First-principles data

## NaPbF5 [C2/c]
r²SCAN results
electron density of states mass: 0.91 m_e
effective density of conduction states at 300 K: 2.2e+19 per cm³
distance to the next conduction band: 1.33 eV
hole mass: 11 m_e
hole density of states mass: 10 m_e
effective density of valence states at 300 K: 8.3e+20 per cm³

## KYCdBr6 (potassium yttrium cadmium bromide) [P-31c, No. 163]
r²SCAN+rVV10 results
electron density of states mass: 1.2 m_e
effective density of conduction states at 300 K: 3.4e+19 per cm³
distance to the next conduction band: 0.00 eV
hole mass: 5.7 m_e
hole density of states mass: 12 m_e
effective density of valence states at 300 K: 1.1e+21 per cm³

## V3O7 (vanadium oxide) [C2/c, No. 15]
r²SCAN+U results
electron density of states mass: 1.2 m_e
effective density of conduction states at 300 K: 3.2e+19 per cm³
distance to the next conduction band of its spin: 0.00 eV
distance to the conduction bottom of the other spin: 0.32 eV
hole mass: 22 m_e
hole density of states mass: 10 m_e

## Mg2InVN4 (magnesium indium vanadium nitride) [Pmn2_1, No. 31]
r²SCAN results
electron density of states mass: 9.8 m_e
effective density of conduction states at 300 K: 7.7e+20 per cm³
distance to the next conduction band: 0.00 eV
hole mass: 1.9 m_e
hole density of states mass: 2.9 m_e
effective density of valence states at 300 K: 1.3e+20 per cm³

## Sr2CoTaO6 (strontium cobalt tantalum oxide) [Fm-3m, No. 225]
r²SCAN+U results
electron density of states mass: 5.3 m_e
effective density of conduction states at 300 K: 3.1e+20 per cm³
distance to the next conduction band: 0.00 eV
hole mass: 4.1 m_e
hole density of states mass: 17 m_e
effective density of valence states at 300 K: 1.8e+21 per cm³

## K2Ag2HgCl6 (potassium silver mercury chloride) [C2/m, No. 12]
r²SCAN+rVV10 results
electron density of states mass: 0.63 m_e
effective density of conduction states at 300 K: 1.3e+19 per cm³
distance to the next conduction band: 2.08 eV
hole mass: 3.7 m_e
hole density of states mass: 5.2 m_e
effective density of valence states at 300 K: 3e+20 per cm³

## RbLiSeO3·2H2O [P1, No. 1]
r²SCAN results
electron density of states mass: 1.6 m_e
effective density of conduction states at 300 K: 5e+19 per cm³
distance to the next conduction band: 0.49 eV
hole mass: 4.7 m_e
hole density of states mass: 7.5 m_e
effective density of valence states at 300 K: 5.2e+20 per cm³

## NpCsGe2Br8 [R-3, No. 148]
r²SCAN+rVV10 results
electron density of states mass: 5.1 m_e
effective density of conduction states at 300 K: 2.9e+20 per cm³
distance to the next conduction band of its spin: 0.06 eV
distance to the conduction bottom of the other spin: 0.34 eV
hole mass: 16 m_e
hole density of states mass: 7.1 m_e

## Li2SrMnCl8 [P-1]
r²SCAN+U+rVV10 results
electron density of states mass: 8.1 m_e
effective density of conduction states at 300 K: 5.8e+20 per cm³
distance to the next conduction band of its spin: 0.28 eV
hole mass: 3.1 m_e
hole density of states mass: 4.0 m_e
effective density of valence states at 300 K: 2e+20 per cm³

## CaGa2As2 (calcium gallium arsenide) [P2/m, No. 10]
r²SCAN results
electron density of states mass: 0.26 m_e
effective density of conduction states at 300 K: 3.4e+18 per cm³
distance to the next conduction band: 0.11 eV
hole mass: 0.52 m_e
hole density of states mass: 1.1 m_e
effective density of valence states at 300 K: 2.9e+19 per cm³

## ZnLiCsPo2 [I-4m2, No. 119]
r²SCAN+rVV10 results
electron density of states mass: 0.13 m_e
effective density of conduction states at 300 K: 1.2e+18 per cm³
distance to the next conduction band: 1.45 eV
hole mass: 0.88 m_e
hole density of states mass: 2.4 m_e
effective density of valence states at 300 K: 9.5e+19 per cm³

## K3GeTe3 [C2/c, No. 15]
r²SCAN+rVV10 results
electron density of states mass: 0.82 m_e
effective density of conduction states at 300 K: 1.9e+19 per cm³
distance to the next conduction band: 0.00 eV
hole mass: 2.9 m_e
hole density of states mass: 2.2 m_e
effective density of valence states at 300 K: 8.4e+19 per cm³

## TlYAs2O8 [I-4m2, No. 119]
r²SCAN results
electron density of states mass: 0.36 m_e
effective density of conduction states at 300 K: 5.4e+18 per cm³
distance to the next conduction band: 3.58 eV
hole mass: 3.7 m_e
hole density of states mass: 6.3 m_e
effective density of valence states at 300 K: 4e+20 per cm³

## NH4ZnBr3 [P1, No. 1]
r²SCAN+rVV10 results
electron density of states mass: 0.39 m_e
effective density of conduction states at 300 K: 6.1e+18 per cm³
distance to the next conduction band: 0.81 eV
hole mass: 5.0 m_e
hole density of states mass: 4.7 m_e
effective density of valence states at 300 K: 2.6e+20 per cm³

## BaPdCl4 (barium palladium chloride) [Pbcn, No. 60]
r²SCAN+rVV10 results
electron density of states mass: 1.5 m_e
effective density of conduction states at 300 K: 4.5e+19 per cm³
distance to the next conduction band: 0.16 eV
hole mass: 3.3 m_e
hole density of states mass: 5.0 m_e
effective density of valence states at 300 K: 2.8e+20 per cm³

## Ca2SbBr [C2/c, No. 15]
r²SCAN+rVV10 results
electron density of states mass: 1.0 m_e
effective density of conduction states at 300 K: 2.6e+19 per cm³
distance to the next conduction band: 0.00 eV
hole mass: 0.64 m_e
hole density of states mass: 0.72 m_e
effective density of valence states at 300 K: 1.5e+19 per cm³

## AgPS3 [P4_2/mnm, No. 136]
r²SCAN+rVV10 results
electron density of states mass: 3.4 m_e
effective density of conduction states at 300 K: 1.5e+20 per cm³
distance to the next conduction band: 0.00 eV
hole mass: 2.4 m_e
hole density of states mass: 5.1 m_e
effective density of valence states at 300 K: 2.9e+20 per cm³

## RbPoO2(OH) [P-1]
r²SCAN results
electron density of states mass: 1.2 m_e
effective density of conduction states at 300 K: 3.2e+19 per cm³
distance to the next conduction band: 0.71 eV
hole mass: 2.3 m_e
hole density of states mass: 3.0 m_e
effective density of valence states at 300 K: 1.3e+20 per cm³

## LaCrMoO6 [P-31c]
r²SCAN+U results
electron density of states mass: 1.4 m_e
effective density of conduction states at 300 K: 4.2e+19 per cm³
distance to the next conduction band of its spin: 0.13 eV
distance to the conduction bottom of the other spin: 0.19 eV
hole mass: 3.5 m_e
hole density of states mass: 5.1 m_e

## spinel Co3Se4 [Fd-3m]
r²SCAN results
electron density of states mass: 4.5 m_e
effective density of conduction states at 300 K: 2.4e+20 per cm³
distance to the next conduction band of its spin: 0.00 eV
hole mass: 0.91 m_e
hole density of states mass: 7.5 m_e
effective density of valence states at 300 K: 5.1e+20 per cm³

## Rb2SiCl6 [Fm-3m, No. 225]
r²SCAN+rVV10 results
electron density of states mass: 0.55 m_e
effective density of conduction states at 300 K: 1e+19 per cm³
distance to the next conduction band: 3.14 eV
hole mass: 2.1 m_e
hole density of states mass: 7.6 m_e
effective density of valence states at 300 K: 5.3e+20 per cm³

## Rb3NaHg2H8 (rubidium sodium mercury hydride) [P-3m1, No. 164]
r²SCAN results
electron density of states mass: 0.88 m_e
effective density of conduction states at 300 K: 2.1e+19 per cm³
distance to the next conduction band: 0.62 eV
hole mass: 1.8 m_e
hole density of states mass: 4.8 m_e
effective density of valence states at 300 K: 2.6e+20 per cm³

## Ca4RuO6 (calcium ruthenium oxide) [R-3c, No. 167]
r²SCAN results
electron density of states mass: 11 m_e
effective density of conduction states at 300 K: 9.5e+20 per cm³
distance to the next conduction band of its spin: 0.00 eV
hole mass: 2.1 m_e
hole density of states mass: 2.2 m_e
effective density of valence states at 300 K: 8.2e+19 per cm³

## RbKHfS3 (rubidium potassium hafnium sulfide) [C2/c, No. 15]
r²SCAN+rVV10 results
electron density of states mass: 2.2 m_e
effective density of conduction states at 300 K: 8.3e+19 per cm³
distance to the next conduction band: 0.41 eV
hole mass: 2.2 m_e
hole density of states mass: 3.8 m_e
effective density of valence states at 300 K: 1.8e+20 per cm³